Calculated properties

Compound; Space group; Functional; Volume per atom [Å³ per atom]
ordered BeGe0.5Si0.5Bi2; No. 82; DFT (r2SCAN); 27.6